According to r2SCAN meta-GGA, an In atom (neighbours O at 2.10, 2.12, 2.14, 2.20 and 2.23 Å; nearest metal Zn at 3.01 Å; 3.61 Å from the defect) at an O vacancy holding one H (charge 0; as H on metal; the missing O was bonded to 1 In, 1 Ga and 1 Zn; nearest metals Ga at 1.7 Å, Zn at 1.9 Å, Zn at 2.9 Å, In at 3.1 Å and In at 3.6 Å) in low-density a-InGaZnO4 model with ρ = 5.24 g·cm⁻³ (remark: a learned potential made the glass; it may ionize in a larger cell) has a net s spin on the atom (in its PAW sphere) of 0.007 electrons, a net p spin on the atom (in its PAW sphere) of 0.001 electrons and a net d spin on the atom (in its PAW sphere) of 0.000 electrons.